{"compound": "ordered Fr4Hf0.5Zr0.5Te4", "space_group": "Amm2", "method": "PBE0", "remark": "doubtful: it includes the strain energy of another functional's geometry", "mixing enthalpy with respect to I-42m Fr4HfTe4 and I-42m Fr4ZrTe4 [meV/atom]": 0.033}